Simulation summary

[r2SCAN+rVV10] PbPdO2 in Pccm: bulk modulus = 100 GPa